Calculated properties

According to DFT (PBE), rhombohedral Au3Ba2O8Sb3 in R32, no. 155 (at a pressure of 5 GPa) has a cell volume per atom of 15.9 Å3/atom.

At the PBE+U level, monoclinic thallium cobalt manganese oxide (Tl3CoMnO8) in P2_1/m, no. 11 shows a cell volume per atom of 16.8 Å3/atom.